Calculated properties

Within rSCAN, the (010) surface of TiNiAl₄ (space group Amm2, no. 38) (film 3.9 angstroms in thickness) is found to have a density of states within about 0.2 eV of the Fermi level of 0.566 states/eV per atom.
Y2ScGaAlN5 (space group Cm) was studied in PBEsol, where its mean electron effective mass equals 0.37 m_e.
Within r2SCAN, a sheet of Sn2GeS2Se4 (remark: doubtful) is found to have an electron affinity of 5.35 eV.
The (100) surface of Si₂CGe (space group P-4m2, no. 115) (film 5.2 angstroms in thickness) was studied in PBEsol, where its surface energy equals 1.24 J/m2.
Within r²SCAN+D3(BJ), the (110) surface of tetragonal SrC₂ (film 11.6 angstroms in thickness) is found to have a surface energy of 0.51 J/m2.
Substitutional Cl on the O site (next to 2 Ge) in GeSiN₂O (space group Cm, no. 8) (on 1 of 6 sublattice sites) was studied in PBE (remark: doubtful), where its substitution energy equals 4.17 eV.
Within vdW-DF-cx, the (010) surface of Pd5PtGe3 (space group Amm2) (11.5 Å film) is found to have a theoretical band gap of 0.00 eV.
The (11-20) surface of Cd₂SSe (space group P3m1, no. 156) (film 6.4 angstroms in thickness) was studied in PBE+D3(BJ), where its ionization energy equals 5.96 eV.
When VMn2Al (Fm-3m) is measured, a = 5.874 Å (L21, 298 K). VMn₂Al (space group Fm-3m, no. 225) was studied in r2SCAN (remark: doubtful), where its lattice constant a equals 6.059 Å.
Within PET-OMat-S+D3(BJ) (machine-learned potential), a sheet of Sb2Se2Te (space group R-3m) (1 layer) is found to have a formation energy of -0.13 eV/atom.
Neutral Al on the W site (next to 8 Al and 4 Ni) in W₂NiAl₅ (space group P4/mmm, no. 123) (32-atom supercell, referenced to the pure elements) was studied in PET-OMat-S (machine-learned potential), where its formation energy equals 0.10 eV.
Neutral Te on the W site (next to 2 Mo and 6 Te) in W₂Mo₂SeTe₇ (space group Pm, no. 6) (24-atom supercell, referenced to the pure elements) was studied in r²SCAN+rVV10 (remark: doubtful: it includes the strain energy of another functional's geometry), where its formation energy equals 2.68 eV.